PBEsol on r2SCAN+rVV10 geometries run on CaTiO₃ in its perovskite form, (001) thin film with in-plane lattice fixed to that of LaNiO₃, P21/m structure, pseudocubic frame with a ≤ b (remark: not checked against measurements) finished: mean Born effective charge of Ca along a = 2.41 e, mean Born effective charge of Ca along b = 2.45 e, mean Born effective charge of Ca along c = 2.45 e, mean Born effective charge of Ti along a = 7.01 e, mean Born effective charge of Ti along b = 6.98 e, mean Born effective charge of Ti along c = 6.96 e
PBEsol on r2SCAN+rVV10 geometries run on Ca-alloyed RP Sr₂TiO₄ (2 Sr → Ca per 4 f.u.), lowest arrangement found, stress-free, space group Cm, the ideal Ruddlesden-Popper cell's axes a ≤ b (remark: not checked against measurements; its symmetry isn't settled) finished: mean Born effective charge of Ca along a = 2.32 e, mean Born effective charge of Ca along b = 2.35 e, mean Born effective charge of Ca along c = 2.69 e, mean Born effective charge of Sr along a = 2.37 e, mean Born effective charge of Sr along b = 2.37 e, mean Born effective charge of Sr along c = 2.71 e
PBEsol on r2SCAN+rVV10 geometries run on CaZrO₃ in its perovskite form, coherently strained (001) film, biaxial ε_∥ = +2%, P21/m symmetry, referred to pseudocubic axes with b ≥ a (remark: not checked against measurements) finished: mean Born effective charge of Ca along a = 2.46 e, mean Born effective charge of Ca along b = 2.36 e, mean Born effective charge of Ca along c = 2.43 e, mean Born effective charge of Zr along a = 5.80 e, mean Born effective charge of Zr along b = 5.72 e, mean Born effective charge of Zr along c = 5.93 e
PBEsol on r2SCAN+rVV10 geometries run on CaTiO₃ in the perovskite structure with 1 Y and 1 Al substituting for Ca and Ti, respectively, per 8 f.u., P1, one SQS, σ_ij = 0, pseudocubic frame with a ≤ b ≤ c (remark: not checked against measurements) finished: mean Born effective charge of Ca along a = 2.43 e, mean Born effective charge of Ca along b = 2.45 e, mean Born effective charge of Ca along c = 2.51 e, mean Born effective charge of Y along a = 3.75 e, mean Born effective charge of Y along b = 4.10 e, mean Born effective charge of Y along c = 3.62 e
PBEsol on r2SCAN+rVV10 geometries run on perovskite SrHfO₃ with 2 Sr replaced by Ca in a supercell of 8 formula units, unstressed P21/m structure, one quasi-random configuration, a ≤ b ≤ c in pseudocubic notation (remark: not checked against measurements) finished: mean Born effective charge of Ca along a = 2.36 e, mean Born effective charge of Ca along b = 2.43 e, mean Born effective charge of Ca along c = 2.67 e, mean Born effective charge of Sr along a = 2.52 e, mean Born effective charge of Sr along b = 2.46 e, mean Born effective charge of Sr along c = 2.50 e